Calculated properties

Q: What does r²SCAN give for Sc substituting for Al at the Σ5 (310)[001] symmetric tilt grain boundary in L12 Al3Sc (substituting on the most open Al site, one antisite atom per 1.06 nm²) (remark: not checked against measurements)?
A: The E_seg relative to a substitutional site in bulk Al3Sc (negative if bound) is -0.23 eV.

Task: estimate the r²SCAN result for substitutional Cu on Sc sites at the Al3Sc(111)/TiN(111) interface (Ti-terminated TiN) (substituting for Sc 1.3 Å from the interface plane, one solute atom per 0.87 nm², matched at 1:4 surface cells, rotated by 0°, TiN strained by -3.4% and -3.4%) (remark: not checked against measurements; an idealized interface, with no sites tried inside the TiN).
Answer: E_seg relative to a substitutional site in bulk Al3Sc (negative if bound) -1.23 eV

Q: What does r²SCAN give for P substituting for Sc at the coincidence interface of Al3Sc(111) with O-terminated α-quartz SiO2(0001) (one solute atom per 0.87 nm², matched at 3:4 surface cells, rotated by 30°, SiO2 strained by 1.7% and 1.7%) (remark: not checked against measurements; an idealized interface, with no sites tried inside the SiO2; the partner has distorted; a lower structure may exist; the solute relaxes over 1 Å off that site)?
A: The min E_seg vs. substitutional solute in bulk Al3Sc (E_seg < 0: segregation favored) is -3.41 eV.

Task: estimate the r²SCAN result for P substituting for Sc at the coincidence interface of Al3Sc(111) with N-terminated WC-type TaN(0001) (one solute atom per 0.87 nm², matched at 1:4 surface cells, rotated by 0°, TaN strained by -1.6% and -1.6%) (remark: not checked against measurements; an idealized interface, with no sites tried inside the TaN).
Answer: min E_seg vs. substitutional solute in bulk Al3Sc (E_seg < 0: segregation favored) -0.70 eV

Q: What does GGA-PBEsol give for P substituting for Al at the coincidence interface of Al3Sc(111) with Ru(0001) (one solute atom per 0.87 nm², matched at 3:13 surface cells, rotated by 16.1°, Ru strained by 2.7% and 2.7%) (remark: not checked against measurements; an idealized interface, with no sites tried inside the Ru)?
A: The min E_seg vs. substitutional solute in bulk Al3Sc (E_seg < 0: segregation favored) is -0.73 eV.

Task: estimate the r2SCAN+rVV10 result for Si substituting for Sc at the coincidence interface of Al3Sc(111) with two sheets of graphene (substituting on the most compressed Sc site, one solute atom per 0.87 nm², matched at 3:16 surface cells, rotated by 30°, graphene strained by 1.8% and 1.8%) (remark: not checked against measurements; an idealized interface, with no sites tried inside the graphene).
Answer: E_seg relative to a substitutional site in bulk Al3Sc (negative if bound) -0.50 eV

Task: estimate the r²SCAN result for Al substituting for Sc at the coincidence interface of Al3Sc(111) with Si-terminated 3C-SiC(111) (substituting on the most open Sc site, one antisite atom per 1.16 nm², matched at 4:13 surface cells, rotated by 13.9°, SiC strained by 4.1% and 4.1%) (remark: not checked against measurements; an idealized interface, with no sites tried inside the SiC).
Answer: E_seg relative to a substitutional site in bulk Al3Sc (negative if bound) -0.42 eV

Task: estimate the r²SCAN result for Al substituting for Sc at the metastable form of the coincidence interface of Al3Sc(111) with N-terminated wurtzite AlN(000-1) (substituting for Sc 3.3 Å from the interface plane, one antisite atom per 1.16 nm², matched at 4:13 surface cells, rotated by 13.9°, AlN strained by 3.2% and 3.2%) (remark: not checked against measurements; an idealized interface, with no sites tried inside the AlN; the clean interface may be only metastable).
Answer: E_seg relative to a substitutional site in bulk Al3Sc (negative if bound) -0.35 eV